We ran transition-state theory on optB88-vdW//r2SCAN+rVV10 on the reaction [C6H7N]* + HfCl4 → [C6H7N]·HfCl4 at a full inhibitor layer of aniline (bound by aniline → aniline*; 3.3 per nm²), less one molecule per cell, on amorphous HfO2 with 6.7 F per nm² (1.19 nm² cell, gas at 10 Pa) (remark: not checked against measurements; one patch of a glass that a learned potential made; the slab has a lower form; with estimated vibrations) and found that its log10[k(250 °C)/s⁻¹] for the adsorbed precursor state reacting is 3.6.
When the reaction MoO2Br* + H2 → MoHOBr(OH)* on amorphous Ta2O5 with 4.7 OH per nm², carrying the product of O-H* + MoO2Br2 → O-MoO2Br* + HBr (1.27 nm² cell) is calculated with optB88-vdW//r2SCAN+rVV10 (remark: not checked against measurements; one patch of a glass that a learned potential made; the precursor's own reaction is doubtful; the reference surface relaxed to a lower form; the slab has a lower form), the activation barrier relative to the adsorbed state is 1.71 eV, the transition-state energy relative to the separated reactants is 1.57 eV and the reaction energy before product desorption, relative to the separated reactants is 0.65 eV.
When a full inhibitor layer of butanethiol (bound by BuSH → C4H9S* + ½ H2) on bare Cu(100) slab (1.01 nm² cell, 5.9 molecules per nm²) is calculated with RPBE//r2SCAN+rVV10 (remark: r2SCAN+rVV10 missed its lab check on layers' densities and losses), the total reaction energy of the layer divided by its number of molecules is -0.09 eV.
When HfCl4 adsorbed on a full inhibitor layer of aniline (bound by aniline → C6H6N* + H*; 2.7 per nm²), less one molecule per cell, on Al2O3 (amorphous, bare surface) (1.11 nm² cell, gas at 10 Pa) is calculated with transition-state theory on optB88-vdW//r2SCAN+rVV10 (remark: not checked against measurements; one patch of a glass that a learned potential made; with estimated vibrations), the log10 of the equilibrium site occupancy (fraction of sites) by the intact molecule at 250 °C, neglecting reactions is 0.0.
We ran rev-vdW-DF2//r2SCAN+rVV10 on tetrakis(dimethylamido)zirconium adsorbed on a full inhibitor layer of acetylacetone (enol) (bound by Hacac + OH* → C5H7O2* + H2O; 3.0 per nm²), less one molecule per cell, on hydroxylated monoclinic ZrO2 (-111) surface with a bridging OH density of 4.5 nm⁻² (1.33 nm² cell) (remark: not checked against measurements; the reference layer relaxed to a lower form) and found that its E_ads of the molecule (negative = bound) is -0.78 eV.
We ran transition-state theory on optB88-vdW//r2SCAN+rVV10 on the reaction [C2H3O2]* + CoCp2 → C5H5* + [C2H3O2]Co(C5H5)* (CoCp2 = bis(cyclopentadienyl)cobalt) at a full inhibitor layer of acetic acid (bound by AcOH → C2H3O2* + ½ H2; 6.8 per nm²) on bare Co(0001) slab (1.47 nm² cell, gas at 10 Pa) (remark: not checked against measurements; a structure isn't fully relaxed; from a constrained structure, not a true saddle; its electronic state is in doubt; with estimated vibrations) and found that its log10[k(250 °C)/s⁻¹] for the adsorbed precursor state reacting is -24.4.
When tricarbonyl(trimethylenemethane)ruthenium adsorbed on a full inhibitor layer of phenol (bound by phenol → C6H5O* + ½ H2; 2.5 per nm²) on bare Ru(0001) (1.57 nm² cell) is calculated with transition-state theory on r2SCAN+rVV10 (remark: not checked against measurements; with estimated vibrations), the Arrhenius activation energy Ea,des for desorption of the intact molecule, T = 250 °C is 0.51 eV, the log10 of the prefactor of molecular desorption in s⁻¹ at 250 °C is 17.6, the log10 of the rate coefficient for molecular desorption in s⁻¹ at 150 °C is 11.4 and the log10 of the rate coefficient for molecular desorption in s⁻¹ at 250 °C is 12.6.
We ran r2SCAN+rVV10 on the reaction Hf(NMe2)4 → C8H23HfN4* + H* (by C-H scission, on the surface's metal atoms; Hf(NMe2)4 = tetrakis(dimethylamido)hafnium) at a full inhibitor layer of (dimethylamino)trimethylsilane (bound by SiMe3(NMe2) → SiC5H14N* + ½ H2; 1.9 per nm²), less one molecule per cell, on bare cubic TaN(100), distorted (1.54 nm² cell) (remark: the ideal slab's distortion is peculiar to this cell) and found that its reacting C-H distance at the transition state is 1.73 Å, its reacting H-Ta distance at the transition state is 2.15 Å and its reacting C-Ta distance at the transition state is 2.42 Å.
When the reaction Ge-H* + MoOCl4 → Ge-MoOCl3* + HCl on Si0.5Ge0.5(100) with OH on the Si end and H on the Ge end of each dimer, placed on alternate sides of the row (1.22 nm² cell) is calculated with optB88-vdW//r2SCAN+rVV10 (remark: r2SCAN+rVV10 missed its lab check on barriers; one random arrangement of the alloy), the transition-state energy relative to the separated reactants is -0.84 eV.
We ran transition-state theory on r2SCAN+rVV10 on the reaction O-H* + Ir(MeCp)(chd) → O-Ir(chd)* + MeCpH (Ir(MeCp)(chd) = (1,3-cyclohexadiene)(methylcyclopentadienyl)iridium) at a full inhibitor layer of (dimethylamino)trimethylsilane (bound by SiMe3(NMe2) + H* → SiC3H9* + C2H7N; 2.8 per nm²), less one molecule per cell, on amorphous SiO2 with 4.1×10¹⁴ OH/cm² (1.45 nm² cell, gas at 10 Pa) (remark: not checked against measurements; one patch of a glass that a learned potential made; the slab has a lower form; with estimated vibrations) and found that its log10 of the net rate per site in s⁻¹ at 150 °C, ignoring competing reactions is -15.5, its log10 of the net rate per site in s⁻¹ at 250 °C, ignoring competing reactions is -12.7 and its log10 of the net rate per site in s⁻¹ at 350 °C, ignoring competing reactions is -10.8.
We ran transition-state theory on optB88-vdW//r2SCAN+rVV10 (no better than guessing on published processes) on the initial uptake of tetraisopropoxohafnium with no inhibitor on clean (111) surface of copper in comparison with amorphous HfO2 bearing 6.7 OH per square nanometer (precursor at 10 Pa) (remark: r2SCAN+rVV10 missed its lab check on sticking probabilities; first steps on ideal surfaces, not a film's selectivity; one patch of a glass that a learned potential made; this approach missed its lab check on selectivity; uptake on Cu(111) may be too high; uptake on HfO2 may be too high) and found that its decadic logarithm of the uptake rate ratio r(Cu(111))/r(HfO2) at 150 °C is 0.0, its decadic logarithm of the uptake rate ratio r(Cu(111))/r(HfO2) at 250 °C is -0.1 and its decadic logarithm of the uptake rate ratio r(Cu(111))/r(HfO2) at 350 °C is -0.8.
We ran transition-state theory on r2SCAN+rVV10 on the reaction C4H10O3P* → C4H9O3P + H* at a full inhibitor layer of butylphosphonic acid (bound by BuPO3H2 → PC4H10O3* + ½ H2; 4.8 per nm²) on bare Pt(111) slab (1.67 nm² cell) (remark: this method missed its lab check on layers' densities and losses; other bonds change too; the reference surface relaxed to a lower form) and found that its Ea for desorption of the gaseous product (Arrhenius, 250 °C) is 2.60 eV, its log10 of the frequency factor for desorption of the gaseous product in s⁻¹ at 250 °C is 21.3 and its base-10 logarithm of the product desorption rate constant in s⁻¹ at 250 °C is -3.7.
We ran optB88-vdW//r2SCAN+rVV10 on the reaction C6H18NSi2* → CH3* + C5H15NSi2* at a full inhibitor layer of hexamethyldisilazane (bound by SiMe3(NHSiMe3) → Si2C6H18N* + ½ H2; 1.7 per nm²) on TiN (100), bare (1.78 nm² cell) (remark: r2SCAN+rVV10 missed its lab check on layers' densities and losses; an unconfirmed saddle; the saddle may be that of another motion) and found that its activation energy is 1.63 eV.
When the reaction Hf(NMe2)4 → C8H23HfN4* + H* (by C-H scission; Hf(NMe2)4 = tetrakis(dimethylamido)hafnium) at a full inhibitor layer of acetylacetone (enol) (bound by Hacac → C5H7O2* + H*; 2.6 per nm²) on bare C54-TiSi2(001) (1.57 nm² cell, gas at 10 Pa) is calculated with transition-state theory on optB88-vdW//r2SCAN+rVV10 (remark: not checked against measurements; other bonds change too; the slab has a lower form; with estimated vibrations), the base-10 logarithm of the reverse rate coefficient in s⁻¹ at 250 °C is 0.0.
We ran transition-state theory on rev-vdW-DF2//r2SCAN+rVV10 on the reaction [C6H5N]H* + MoCl5 → [C6H5N]MoCl4* + HCl at a full inhibitor layer of aniline (bound by aniline + OH* → C6H6N* + H2O; 4.9 per nm²) on hydroxyl-covered wurtzite ZnO(0001) (bridging OH coverage 5.6 nm⁻²) (1.44 nm² cell, gas at 10 Pa) (remark: not checked against measurements; from a constrained structure, not a true saddle; the adsorbed precursor is ionized, so this holds only at about one per cell; the final products' energy is unknown; the polar slab has an unscreened field; with estimated vibrations) and found that its log10 of the net rate per site in s⁻¹ at 250 °C, ignoring competing reactions is -36.6, its log10 of the net rate per site in s⁻¹ at 400 °C, ignoring competing reactions is -28.6 and its log10 of the net rate per site in s⁻¹ at 550 °C, ignoring competing reactions is -23.5.
We ran HSE06-D3(BJ)//r2SCAN+rVV10 on the reaction O-H* + MoO2Cl2 → O-MoOCl2(OH)* on hydroxylated rutile SnO2 (110) slab with 4.7 terminal OH/nm² and 4.7 bridging OH/nm² (1.29 nm² cell) (remark: not checked against measurements; other bonds change too; sensitive to the slab's thickness; the product is barely a minimum) and found that its reaction energy before product desorption, relative to the separated reactants is -1.00 eV.